DFT results

gas-phase reaction WO(OiPr)4 → WO(OiPr)3 + OiPr by PBE0-D3(BJ) => W-O distance to the leaving ligand in the reactant 1.897 Å, total Wiberg-Mayer bond order to the leaving ligand 0.83, relaxed force constant of the bond that breaks 348 N/m, Bader charge on the leaving ligand in the reactant -0.55 e, electronic dissociation energy to unrelaxed fragments 455 kJ/mol
amorphous multicomponent oxide with In, Ga and Zn cations in a mole ratio of 2:2:1, In atom (bonded to 5 O; 3.38 Å from the defect) at interstitial H (charge +1; as a hydroxyl; nearest metals Ga at 2.2 Å, Ga at 2.5 Å, Ga at 2.7 Å, In at 2.8 Å and Ga at 3.3 Å) by DFT-r2SCAN (remark: not checked against measurements; a learned potential made the glass; without the cell's charged background, about 0.2 eV higher per unit of positive charge; with the core hole its sign may differ) => initial-state In 1s binding-energy shift (relative to its element's mean in the defect-free film) 0.27 eV, initial-state In 1s binding-energy shift (relative to the same atom without the defect) 0.16 eV
a regular Si-Si bond with added H near the interface of SiO2 on Si(001) (model 3), 1.6 Å into the Si from interface 1 by DFT-r2SCAN (remark: one site in one model; the defect moves or rebonds away from this site; not checked against measurements) => binding energy (positive if bound) relative to a free H atom (charge +1 before and after) 3.16 eV, binding energy (positive if bound) relative to a free H atom (Fermi level at the VBM of Si) 1.94 eV
reduced-density amorphous InGaZnO4 (ρ = 5.53 g cm⁻³), O atom (bonded to 1 In and 2 Zn at 1.96 to 2.06 Å), defect-free, quenched sample 6 by LAK on r2SCAN geometries (remark: such values missed their lab check; a learned potential made the glass) => quadrupole coupling C_Q of ¹⁷O 3.89 MHz
Si(111) with a single hydrogen atom chemisorbed on each first-layer silicon atom, etch step (*Si)SiHCl2 + HCl(g) → *SiH + SiHCl3(g) (HCl breaking the last Si-Si back bond), 1.15 nm² cell by HSE06-D3(BJ)//r2SCAN+rVV10 (remark: its k-points omit Γ, so the gap may be too wide) => calculated gap of the thin slab with its surface states (before the step) 1.85 eV, highest occupied level of the slab (before the step, relative to vacuum) -5.57 eV, lowest unoccupied level of the slab (before the step, relative to vacuum) -3.72 eV, calculated gap of the thin slab with its surface states (at the transition state) 1.85 eV, calculated gap of the thin slab with its surface states (after the step, with any gaseous product gone) 1.85 eV, highest occupied level of the slab (after the step, with any gaseous product gone, relative to vacuum) -5.27 eV
the reaction CH2CHC* → CHCHC* + H* on Si/Ti-terminated C54-TiSi2(131) (axes a < b < c) by rev-vdW-DF2 (remark: the barrier may be too low, as DFT didn't follow the whole path) => C-H distance in the transition state (breaking bond) 1.45 Å, magnitude of the transition state's imaginary frequency (rigid slab) 662 cm-1, net Bader charge on the adsorbate in the transition state -2.17 e, zero-point correction to the forward barrier -0.14 eV
isolated neutral N–Cu atom pair, lowest electronic state found, relative to the separate atoms by scalar-relativistic MP2 (remark: not checked against measurements) => interaction energy (1.5 Å apart) -0.484 eV
zirconium nitride [Fm-3m, cubic], Ni diffusion via vacancies, on Zr's site, paired with a vacancy of Zr by DFT-r2SCAN (remark: this method missed its lab check) => activation energy of diffusion at a fixed vacancy concentration 2.62 eV